According to DFT (r2SCAN), Co3GeSi2 [P6/mmm, hexagonal] has a CIELAB lightness of 79, a CIE a* of 1, a CIE 1976 b* coordinate of 22 and a chroma (C*ab) of 22. At the DFT (r2SCAN) level, Sr2CuAu6Al [C2/m] shows an elastic constant C11 of 108 GPa, an elastic constant C12 of 57.0 GPa, an elastic constant C13 of 60.1 GPa, an elastic constant C22 of 92.0 GPa, an elastic constant C23 of 67.5 GPa and an elastic constant C33 of 96.1 GPa. At the DFT (r2SCAN) level, intermetallic BaLa3In2 [Pm, monoclinic] shows an occupation n_5s per In atom of 1.3, an In 5s-band center vs. EF (occupied states) of -5.11 eV, an occupation n_5p per In atom of 2.5 and an In 5p-band center vs. EF (occupied states) of -1.12 eV. At the DFT (r2SCAN) level, SrIrP [P213] shows a reflectivity for light of wavelength 450 nm of 53 %, a reflectivity for light of wavelength 550 nm of 51 %, a reflectivity for light of wavelength 633 nm of 40 % and a reflectivity for light of wavelength 650 nm of 40 %. At the hybrid DFT (HSE06) level, NiF3 [C2] shows a largest sphere-integrated Ni moment magnitude of 2.22 μ_B and a largest sphere-integrated F moment magnitude of 0.11 μ_B. At the DFT (r2SCAN) level, Sc2ZrZnN [P4/mmm] shows a reflectivity for light of wavelength 450 nm of 56 %, a reflectivity for light of wavelength 550 nm of 54 %, a reflectivity for light of wavelength 633 nm of 45 % and a reflectivity for light of wavelength 650 nm of 44 %. At the r²SCAN+rVV10 level, calcium tin oxide (CaSn2O3) [Pnma, orthorhombic] shows a m*e (∥ layers) of 0.42 mₑ, a DOS effective mass md* of the conduction band of 0.63 mₑ, an effective density of states at the conduction band edge at 300 K of 1.3e+19 cm⁻³, a gap to the next-higher conduction band of 0.28 eV, a hole mass of 1.1 mₑ and an in-plane hole mass of 2.6 mₑ. According to r²SCAN+rVV10, barium yttrium magnesium telluride (Ba2YMgTe5) [Cmc21, orthorhombic] has a bulk resistivity times mean free path along the axis where the product is largest of 76.6 ×10⁻¹⁶ Ω m².